Simulation summary

With r2SCAN+rVV10, we obtain for C$_{24}$H$_{16}$CuF$_6$O$_4$ [#2] an atomic volume of 9.6 Å³/atom.
With r²SCAN, we obtain for TlNa$_5$O$_4$ [#61] an atomic volume of 15.4 Å³/atom.
Calculations on CdCa$_4$Se$_5$ [#166] with r2SCAN+rVV10 yield an atomic volume of 25.1 Å³/atom.
With r2SCAN+rVV10, we obtain for ZrUBa$_3$S$_6$ [#167] an atomic volume of 26.7 Å³/atom.